## AgNi2Zn9 in #123
r2SCAN results
volume-normalized absorption cross section of a small nanosphere in water (400–700 nm): 14 μm²/μm³
volume-normalized absorption cross section of a small nanosphere in water (700–1350 nm): 4.4 μm²/μm³

## Ac2CeCrO6 in #225
r2SCAN+U results
volume-normalized absorption cross section of a small nanosphere in water (400–700 nm): 1.5 μm²/μm³
volume-normalized absorption cross section of a small nanosphere in water (700–1350 nm): 0.47 μm²/μm³

## AsIrY2 in #38
r2SCAN results
volume-normalized absorption cross section of a small nanosphere in water (400–700 nm): 12 μm²/μm³
volume-normalized absorption cross section of a small nanosphere in water (700–1350 nm): 5.9 μm²/μm³

## Ni2In-type CoMnSi
r2SCAN results
volume-normalized absorption cross section of a small nanosphere in water (400–700 nm): 17 μm²/μm³
volume-normalized absorption cross section of a small nanosphere in water (700–1350 nm): 4.8 μm²/μm³

## Bi2LaMg2 in #164
r2SCAN+rVV10 results
volume-normalized absorption cross section of a small nanosphere in water (400–700 nm): 10 μm²/μm³
volume-normalized absorption cross section of a small nanosphere in water (700–1350 nm): 7.2 μm²/μm³

## Al2Ga2Sn in #139
r2SCAN results
volume-normalized absorption cross section of a small nanosphere in water (400–700 nm): 4.6 μm²/μm³
volume-normalized absorption cross section of a small nanosphere in water (700–1350 nm): 1.7 μm²/μm³

## MgCuAu2 in P4/mmm
r2SCAN results
volume-normalized absorption cross section of a small nanosphere in water (400–700 nm): 22 μm²/μm³
volume-normalized absorption cross section of a small nanosphere in water (700–1350 nm): 1.7 μm²/μm³

## RuSr2Zn6 in #164
r2SCAN results
volume-normalized absorption cross section of a small nanosphere in water (400–700 nm): 17 μm²/μm³
volume-normalized absorption cross section of a small nanosphere in water (700–1350 nm): 4.9 μm²/μm³

## NbNi2Rh in #59
r2SCAN results
volume-normalized absorption cross section of a small nanosphere in water (400–700 nm): 7.3 μm²/μm³
volume-normalized absorption cross section of a small nanosphere in water (700–1350 nm): 2.7 μm²/μm³

## MnRuSi2 in #123
r2SCAN results
volume-normalized absorption cross section of a small nanosphere in water (400–700 nm): 11 μm²/μm³
volume-normalized absorption cross section of a small nanosphere in water (700–1350 nm): 11 μm²/μm³

## B3W2 in #44
r2SCAN results
volume-normalized absorption cross section of a small nanosphere in water (400–700 nm): 13 μm²/μm³
volume-normalized absorption cross section of a small nanosphere in water (700–1350 nm): 5.2 μm²/μm³

## SrZnIn2 in Cmcm
r2SCAN results
volume-normalized absorption cross section of a small nanosphere in water (400–700 nm): 18 μm²/μm³
volume-normalized absorption cross section of a small nanosphere in water (700–1350 nm): 6.2 μm²/μm³

## AuInPd6 in #187
r2SCAN results
volume-normalized absorption cross section of a small nanosphere in water (400–700 nm): 19 μm²/μm³
volume-normalized absorption cross section of a small nanosphere in water (700–1350 nm): 4.7 μm²/μm³

## Ti2FeAl in P4/mmm
r2SCAN results
volume-normalized absorption cross section of a small nanosphere in water (400–700 nm): 11 μm²/μm³
volume-normalized absorption cross section of a small nanosphere in water (700–1350 nm): 4.9 μm²/μm³

## ordered Ta0.5Nb0.5WS4 in #25
r2SCAN+rVV10 results
volume-normalized absorption cross section of a small nanosphere in water (400–700 nm): 2.8 μm²/μm³
volume-normalized absorption cross section of a small nanosphere in water (700–1350 nm): 5.4 μm²/μm³

## Ta4CTe5 in C2/m
r2SCAN results
volume-normalized absorption cross section of a small nanosphere in water (400–700 nm): 13 μm²/μm³
volume-normalized absorption cross section of a small nanosphere in water (700–1350 nm): 6.1 μm²/μm³